DFT results

Calculations on interstitial H near the interface of HfO2 on Ge(001) (0.1 Å into the Ge from interface 2, the lower (001) face of Ge against HfO2, bonded to 1 O at charge +1, bonded to 1 O at charge -1, Fermi level at the VBM of Ge, against H2 molecules) with HSE (remark: one site in one model; includes a wider rearrangement of the stack; the H stays a proton, with its electrons on the stack's own atoms; not checked against measurements) yield an E$_{f}$ (q = 0) of 0.13 eV and an E$_{f}$ (q = -1) of 0.52 eV.

With r²SCAN, we obtain for an Au atom dissolved interstitially in amorphous Ta$_{4}$N$_{5}$ (initially placed in the largest voids and relaxed, averaged over sites) (remark: this method missed its lab check; a learned potential made the glass; single hops understate the barrier to diffusion) a minimum migration energy for one hop of 2.38 eV.

Calculations on the etch step CF3I(g) → CF3 (on 1 O) + I (on 1 Al), with the surface's O-Al and O-Al formed, and O-Al parted (CF3I breaking its C-I bond) on bare amorphous Al2O3 (1.11 nm² cell) with RPBE//r2SCAN+rVV10 (remark: not checked against measurements; one patch of a glass that a learned potential made) yield a reactant adsorption energy (negative if bound) of -0.06 eV and a ΔE (separated reactants → product) of -0.81 eV.

With RPBE ΔSCF on r2SCAN+rVV10 geometries, we obtain for a C atom (bonded to 3 H and C; one of 3 alike) of intact adsorbed tBuNH2 on pristine Rh(111) (θ = 1.01 nm⁻²) (remark: not checked against measurements) a core-level C 1s binding-energy shift (relative to C bonded to 3 H and C in gaseous tBuNH2, after adding the adsorbate-free surface's work function) of -0.79 eV.

With r2SCAN+rVV10, we obtain for polar orthorhombic ZrO$_{2}$ (space group 29) with cation-site Gd at 12.5% and compensating O vacancies on 3.12% of the O sublattice (epitaxially strained to the (001) plane of the polar phase at +2% biaxial strain, in its own lowest-energy orientation, single Zr$_{28}$Gd$_{4}$O$_{62}$ SQS) a mean atomic charge of Gd from Bader analysis of 2.22 e, a mean atomic charge of Zr from Bader analysis of 2.68 e and a mean atomic charge of O from Bader analysis of -1.35 e.

Calculations on a pair made of Y at the Al position and Ge at the Al position (Y$_\text{Al}$–Ge$_\text{Al}$) in aluminium nitride (charge 0, spin 1/2, about C1 symmetry, nucleus: N with 3 Al at 1.87 to 1.91 Å and 1 Ge at 1.96 Å, 1.96 Å from the atom with the most spin) with r2SCAN on HSE06 geometries (remark: this charge is never the stable one) yield a ¹⁴N quadrupole coupling constant e²qQ/h of 1.63 MHz and a ∫(ρ↑ − ρ↓) dV over the atom's Voronoi cell of 0.112 electrons.

Calculations on subsurface interstitial O under the Si-terminated MnP-type RhSi(011) surface (cell axes ordered b < a < c, 10.1 atoms/nm² of O (8 per cell), weakest-bound adatom at its most stable site with depth 2.15–4.3 Å, remaining adatoms on the surface) with rev-vdW-DF2 (remark: the layer reconstructs the surface, and other reconstructions may be lower; a whole plane shifted sideways, so it may depend on the slab's size) yield a maximum host-atom displacement induced by all O atoms in the cell of 2.12 Å and a lattice distortion energy of the host per cell, induced by all O atoms together of 9.94 eV.

Calculations on SiHCl$_{3}$/Si$_{0.5}$Ge$_{0.5}$(100) with OH bonded to the dimer Si and H bonded to the dimer Ge, alternating from side to side along the row (associative (non-dissociative) adsorption at 0.82 nm⁻²) with ωB97M-V//r2SCAN+rVV10 (remark: not checked against measurements; one random arrangement of the alloy; at best metastable, as a reacted form is lower in r2SCAN+rVV10) yield an E$_{slab}$+ads − E$_{slab}$ − E$_{ads}$,free of -0.52 eV.

Calculations on an O atom (bonded to 4 In; 3.60 Å from the defect) at interstitial H (charge +1; as a hydroxyl; nearest metals In at 2.6 Å, In at 2.8 Å, In at 2.8 Å, Ga at 3.3 Å and In at 3.6 Å) in amorphous In-Ga oxide (In:Ga = 2:1) with r²SCAN (remark: such values missed their lab check; a learned potential made the glass) yield an electric quadrupole coupling constant C_Q of the O-17 nucleus of 2.80 MHz and a quadrupole asymmetry parameter η of 0.36.

Calculations on a Zn atom (bonded to 4 O; 3.91 Å from the defect) at an O vacancy (charge +2; the missing O was bonded to 2 Ga and 1 Zn; nearest metals Ga at 1.7 Å, Ga at 2.3 Å, Zn at 2.5 Å, Ga at 3.4 Å and Zn at 3.7 Å) in amorphous 2:3:1 indium-gallium-zinc oxide with HSE06 on r2SCAN geometries (remark: such values missed their lab check; a learned potential made the glass; includes a lasting rearrangement of the glass) yield a QCC C_Q for Zn-67 of 26.9 MHz.

With GGA-PBEsol, we obtain for the band of the umbrella of CH3 bonded to C (mixed with the wag of CH2 bonded to C and O; 2 modes per cell) at the reacting site after the step O-H* + SiMe3(OEt) → O-SiMe2(OEt)* + CH4 on Q³ α-cristobalite SiO$_{2}$(101) surface (4.9 SiOH nm⁻²) (cell area 1.6 nm²) (remark: such values missed their lab check in r2SCAN+rVV10; the product may have lower forms) an intensity-weighted mean harmonic frequency of 1347 cm-1.

With HSE, we obtain for O vacancy near the amorphous ZrO$_{2}$/amorphous SiO$_{2}$ interface (site in the amorphous SiO$_{2}$ film, 5.6 Å off interface 2, CN = 2 (Si)) (remark: one site in one model) a total spin magnetic moment (q = +1) of 1 μB, a minimum Si–Si distance across the vacancy (q = +1) of 3.81 Å and a Hirshfeld spin moment of the Si atom carrying the most spin, charge state +1 of 0.66 μB.

With r2SCAN-D4/SMD//B3LYP-D4 with 12 explicit outer waters, we obtain for the aqueous equilibrium [Zr(OH)2(H2O)6]²⁺ + C3H4O4 ⇌ [Zr(C3H3O4)(OH)(H2O)4]²⁺ + 3 H2O (ligand, in any protonation state: malonate) (remark: not checked against measurements, and ωB97M-V/SMD's mean absolute error on binding constants is 2.5 log units) a decimal logarithm of the equilibrium constant K at 25 °C of 3.6.

Calculations on surface decomposition of CH$_{3}$Br* to CH$_{3}$* + Br* on the Si termination of Mo$_{5}$Si$_{3}$(110) with r2SCAN+rVV10//rev-vdW-DF2 (remark: the same calculation in rev-vdW-DF2 missed its lab check) yield an activation barrier relative to the adsorbed reactant of 0.28 eV and a saddle-point energy with respect to the gaseous reactant of -0.41 eV.

With r2SCAN+rVV10 + SOC, we obtain for Si_Se point defect in suspended monolayer 1T-ZrSe$_{2}$ (remark: depends on the cell's size; a carrier spreads over the cell; such values missed their lab check) a (0/2-) charge transition level above the VBM of 0.66 eV, a (0/2-) charge transition level below the CBM of 0.03 eV and a charge-state transition energy E(0/-2) on the absolute vacuum scale of -5.17 eV.

Calculations on Cu-for-Mo substitution at the (114)[1-10] symmetric tilt grain boundary in MoSi$_{2}$ with the C11b structure (replacing the most tightly squeezed molybdenum atom, one solute atom for every 0.81 nm²) with r²SCAN (remark: not checked against measurements) yield an impurity segregation energy with respect to a substitutional lattice site in bulk MoSi$_{2}$ (negative if bound) of -0.24 eV.

With r²SCAN, we obtain for an H atom (neighbours Zn at 1.73 Å (which has 4 O), In at 1.88 Å (3 O); nearest O at 2.42 and 2.61 Å) at an O vacancy holding two H (charge 0; as two H on metals; the missing O was bonded to 2 In and 1 Ga; nearest metals In at 1.8 Å, Ga at 2.0 Å, In at 2.9 Å, Zn at 3.1 Å and In at 3.3 Å) in amorphous 3:1:1 indium-gallium-zinc oxide (remark: such values missed their lab check, which had only other elements; a learned potential made the glass; includes a lasting rearrangement of the glass) a ²H QCC (C_Q) of 0.051 MHz and a quadrupole asymmetry parameter η of 0.42.

With TASK on r2SCAN geometries, we obtain for thallium-doped GaAs (F-43m) with a dopant concentration of 6.9×10²⁰ atoms/cm³ (3.12% of the gallium replaced) (neutral dopants in a periodic supercell, undoped r2SCAN lattice parameters, without SOC) (remark: not checked against measurements) a ratio of doped to pristine conduction band velocity where E$_{F}$ would lie with one electron per dopant, corrected for the array's zone folding of 0.98, a Bloch character of the unfolded conduction band at the filling level for one electron per dopant atom of 92 %, a Tl character of the CB (at E$_{F}$ for 1 e⁻ per dopant) of 6.8 % and a projection of the pristine host conduction band onto the atom the dopant replaces, at the Fermi energy assuming one electron per dopant of 1.9 %.

With GGA-PBEsol, we obtain for (Li, Y) co-doped layered hexagonal ZnO with 8.33% Li and 8.33% Y on the cation sites, layers held flat (σ = 0, single SQS configuration, Zn$_{40}$Li$_{4}$Y$_{4}$O$_{48}$) (remark: not checked against measurements) a unit-cell parameter a of 3.445 Å and a cell length c of 4.539 Å.

With GGA-PBEsol, we obtain for elemental ruthenium in Fm-3m ((111)[11-2] shear at a constant hydrostatic pressure of 8 GPa, other stress components relaxed, stress and strain relative to the hydrostatic state) (remark: not checked against measurements; in r2SCAN an instability sets in before the peak) an ideal shear strength (first maximum of the true stress) of 26.1 GPa and an engineering shear strain γ$_{m}$ corresponding to the stress maximum of 21 %.

Calculations on an O atom (bonded to 1 Ga and 3 Zn; 3.99 Å from the defect) at an O vacancy (charge 0; the missing O was bonded to 1 Ga and 3 Zn; nearest metals Ga at 1.5 Å, Zn at 1.6 Å, Zn at 2.7 Å, Zn at 2.8 Å and Zn at 3.1 Å) in amorphous gallium-zinc oxide (1:5 Ga:Zn) with r²SCAN (remark: such values missed their lab check; a learned potential made the glass) yield an electric quadrupole coupling constant C_Q of the O-17 nucleus of 2.64 MHz and a quadrupole asymmetry parameter η of 0.45.

Calculations on a pair made of Y at the Zr position and C at the O position (Y$_\text{Zr}$–C$_\text{O}$) in monoclinic zirconium(IV) oxide in P2$_{1}$/c (charge 0, spin 1/2, on the O site with 3 Zr at a mean 2.09 Å, about C1 symmetry, nucleus: Zr with 6 O at 2.09 to 2.31 Å and 1 C at 2.25 Å, 2.25 Å from the atom with the most spin) with HSE (remark: the isotropic part is numerically unsure by about 3 MHz; the isotropic part lacks core polarization) yield a ⁹¹Zr hyperfine interaction tensor eigenvalue closest to zero of 8.80 MHz, an intermediate-magnitude principal value of the ⁹¹Zr hyperfine tensor of 12.5 MHz and a ⁹¹Zr hyperfine interaction tensor eigenvalue of greatest magnitude of 13.1 MHz.

With vdW-DF2, we obtain for HfCp(NMe2)3 adsorbed on bare θ-TaN(0001), ending in Ta (coverage 1.12 per nm², intact) (remark: partly dissociated, with a bond stretched by over 18%; the surface is metastable, as it has a lower form) a minimum Hf-Ta distance between adsorbate Hf and surface Ta of 3.11 Å.

With r2SCAN on HSE06 geometries, we obtain for a pair made of the O vacancy and Hf at the La position (V$_\text{O}$–Hf$_\text{La}$) in hexagonal lanthanum sesquioxide in P-3m1 (charge 0, spin 1/2, on the O site with 4 La at a mean 2.39 Å, about Cs symmetry, nucleus: La with 7 O at 2.37 to 2.78 Å, 3.86 Å from the atom with the most spin) (remark: hardly checked against measurements for such a metal; this charge is never the stable one; the orbital term is left out, and may be large; the isotropic part lacks core polarization) a ¹³⁹La Fermi contact hyperfine coupling of -7.85 MHz and an anisotropic ¹³⁹La hyperfine coupling constant b (A∥ = a + 2b) of 2.39 MHz.

Calculations on an In atom (bonded to 6 O at 2.12 to 2.28 Å) (the higher in coupling of 2 such) in amorphous 4:1:1 indium-gallium-zinc oxide (pristine structure from quench run 6) with r2SCAN with semicore states (remark: such values missed their lab check, which had only other elements; a learned potential made the glass) yield a ¹¹⁵In NMR quadrupolar coupling parameter C_Q of 180 MHz.

With r2SCAN+rVV10, we obtain for ZrO$_{2}$ in the tetragonal P42/nmc structure with Ho replacing 12.5% of the cations, charge-balanced by vacancies on 3.12% of the O sites (σ = 0, single SQS configuration, Zr$_{28}$Ho$_{4}$O$_{62}$) (remark: not checked against measurements) an arithmetic mean of the Voigt and Reuss bulk moduli of 191 GPa and a G$_{H}$ of 69 GPa.

Calculations on an anatase TiO$_{2}$ supercell of 16 formula units with 2 In and 1 W substituting for Ti (lowest in energy of the arrangements tried, cell shape and volume relaxed, space group C2, parent anatase cell axes with a ≤ b) with PBEsol on r2SCAN+rVV10 geometries (remark: not checked against measurements) yield a site-averaged aa component of the W Born effective charge tensor of 6.32 e, a mean W BEC along b of 6.32 e, a site-averaged BEC of W along c of 7.31 e, a site-averaged aa component of the O Born effective charge tensor of -3.03 e, a mean O BEC along b of -3.03 e and a site-averaged BEC of O along c of -2.65 e.

Calculations on atomic sulfur adsorbed on the silicon-terminated (10-12) surface of TaSi$_{2}$ (S at its most stable site, 1.0 atoms/nm²) with BEEF-vdW on rescaled rev-vdW-DF2 geometries (remark: the same calculation in rev-vdW-DF2 missed its lab check on pure metals) yield an adsorption energy of S relative to H$_{2}$S(g) − H$_{2}$(g) (negative = exothermic) of -2.06 eV.

Calculations on EtCpH adsorbed on Al-terminated Ni2Al3(10-11) (EtCpH: 1-ethylcyclopentadiene) with detailed balance with unit sticking on r2SCAN+rVV10//rev-vdW-DF2 (remark: the same calculation in rev-vdW-DF2 missed its lab check on binding energies) yield a log10 of the desorption rate constant in s⁻¹ at 200 °C of -3.2, a log10 of the desorption rate constant in s⁻¹ at 300 °C of 0.6 and a log10 of the desorption rate constant in s⁻¹ at 400 °C of 3.2.

Calculations on I loss from SiH$_{2}$I$_{2}$* to give SiH$_{2}$I* and I* on the Si-terminated (111) facet of CoSi$_{2}$ already carrying 5.4 Co adatoms per nm² (surface cell area 1.12 nm²) with rev-vdW-DF2 (remark: this method missed its lab check on clean surfaces' barriers; the saddle has no imaginary mode on a rigid slab; the barrier may be too low, as DFT didn't follow the whole path; an earlier saddle may be higher; it binds differently on the clean surface) yield a coverage-induced shift of the transition-state energy from its clean-surface value, both relative to the gas phase of -2.51 eV.

With HSE06 on r2SCAN geometries, we obtain for a Zn atom (bonded to 4 O; 3.76 Å from the defect) at an O vacancy holding two H (charge 0; as two H on metals; the missing O was bonded to 1 Ga and 3 Zn; nearest metals Ga at 1.6 Å, Zn at 2.1 Å, Zn at 2.2 Å, Zn at 2.7 Å and Zn at 3.4 Å) in amorphous In-Ga-Zn oxide (In:Ga:Zn = 1:3:6) (remark: such values missed their lab check; a learned potential made the glass) a QCC C_Q for Zn-67 of 14.8 MHz.

Calculations on C on O's site next to Ta on Hf's site in monoclinic HfO2 in P21/c (in its lowest form at each charge) with r²SCAN (remark: not checked against measurements) yield a relaxation volume for q = -2, E$_{F}$ at the VBM of 7.3 Å^3 and a V$_{rel}$ (q = -2, E$_{F}$ = CBM) of 5.5 Å^3.